| compound | symmetry | method | remark | bulk modulus [GPa] |
|---|---|---|---|---|
| hexagonal HfZr₂B₆ | #191 | MACE-MPA-0 (machine-learned potential) | - | 254 |
| monoclinic La₄Pt | #10 | PBEsol | - | 28 |
| orthorhombic PtPdCo₂Ni₂ | #44 | EAM (force field) | - | 203 |
| orthorhombic GdMoN₃ | #63 | PBEsol | - | 148 |
| Y2LuRu2In | I4/mmm | PBEsol | - | 96 |
| In2SeS5 | P1 | rVV10 | - | 22 |
| Ti3RuZnCd | I4/mmm | MACE-MPA-0 (machine-learned potential) | - | 121 |
| Sc3GaInN5 | Imm2 | SevenNet-0 (machine-learned potential) | doubtful: the cell is unstable against strain in DFT | 196 |
| CdLaZnIn2 | I4mm | PBEsol | - | 67 |
| tetragonal Zn₄P₂IBr | #82 | PBEsol | - | 46 |
| monoclinic TaWSe₃S | #6 | rVV10 | - | 51 |
| rhombohedral TiTa₄ | #166 | PET-OMAD-S (machine-learned potential) | - | 161 |
| monoclinic SnPbBe₂SeTe₃ | #6 | SevenNet-l3i5 (machine-learned potential) | - | 32 |
| tetragonal Li₃CuCl₄ | #121 | r2SCAN | - | 31 |
| rhombohedral NbGaBr₆ | #148 | PBEsol | - | 13 |
| MgHg2Zn2Te5 | R3m | PET-OMat-S (machine-learned potential) | - | 36 |
| Ti7TaC4 | R3m | GFN1-xTB (tight binding) | - | 205 |
| orthorhombic Rh₅Sb₃ | #65 | PET-OMat-S (machine-learned potential) | - | 156 |
| monoclinic In₃GaSb₄ | #6 | PBEsol | - | 44 |
| cubic CaMg₃Se₄ | #221 | PET-OMAD-S (machine-learned potential) | - | 62 |
| tetragonal Sc₂ZrGaN | #123 | MACE-MPA-0 (machine-learned potential) | - | 119 |
| rhombohedral Pb₃CdS₂Se₂ | #160 | PBEsol | - | 61 |
| orthorhombic Ta₂Co₃Ru₃ | #69 | optPBE-vdW | - | 256 |
| VMoSe3Te | P3m1 | rVV10 | - | 44 |
| KYIn2I2Cl4 | P1 | PBEsol | - | 9 |
| WRh2Cu | I4/mmm | MACE-MPA-0 (machine-learned potential) | - | 264 |
| monoclinic K₂SrCdNiS₄ | #8 | MACE-MPA-0 (machine-learned potential) | - | 19 |
| cubic Rb₂ZnF₆ | #225 | PBEsol | - | 19 |
| orthorhombic Zr₃Ti₃MnCo₂Pd₃ | #35 | SevenNet-l3i5 (machine-learned potential) | - | 141 |
| tetragonal Be₂CuGaSe₄ | #121 | PBEsol+D3(BJ) | - | 82 |
| tetragonal Hg₄SeSPo₂ | #82 | PBEsol | - | 45 |
| SrAlF6 | Fm-3m | HSEsol | - | 54 |